Calculated properties

Pt3P2S8 in P-3m1 was studied in HSE06, where its theoretical minimum direct band gap equals 2.93 eV and its theoretical Eg (with SOC) equals 2.58 eV.

Within HSE06, Bi1 O4 Sc1 in P2/c, monoclinic is found to have a theoretical minimum direct band gap of 2.82 eV, a theoretical Eg (with SOC) of 2.83 eV, a density of 7.04 g/cm^3 and a formation energy with respect to competing phases of 54 meV/atom.

Ga3 K1 in I-4m2, tetragonal was studied in HSE06, where its theoretical minimum direct band gap equals 0.66 eV.

Within r2SCAN, RbAu3Se2 in P-3m1 is found to have a theoretical minimum direct band gap of 2.20 eV.

Ga1 Ge1 S3 in P-31m, trigonal was studied in r²SCAN+rVV10, where its theoretical minimum direct band gap equals 2.05 eV.

Within HSE06, SrInSnH in P3m1 is found to have a theoretical minimum direct band gap of 1.21 eV.

Within HSE06, La1 O9 V3 in P2_1/m, monoclinic is found to have a theoretical minimum direct band gap of 4.38 eV, a density of 4.16 g/cm^3 and a formation energy with respect to competing phases of 23 meV/atom.

alpha-PbGe4O9 was studied in HSE06, where its theoretical minimum direct band gap equals 5.14 eV and its theoretical Eg (with SOC) equals 4.72 eV.

Ge1 In2 Mg1 N4 in I-42m, tetragonal was studied in HSE06, where its theoretical minimum direct band gap equals 1.95 eV and its theoretical Eg (with SOC) equals 1.94 eV.

Within HSE06, In2 Mg2 Se5 in P-3m1, trigonal is found to have a theoretical minimum direct band gap of 1.45 eV and a theoretical Eg (with SOC) of 1.31 eV.

Within HSE06, Ca2 N3 V1 in C2/c, monoclinic is found to have a theoretical minimum direct band gap of 2.82 eV.

Bi2 Ge3 O9 in P6_3/m, hexagonal was studied in HSE06, where its theoretical minimum direct band gap equals 4.68 eV, its density equals 6.00 g/cm^3 and its formation energy with respect to competing phases equals 5 meV/atom.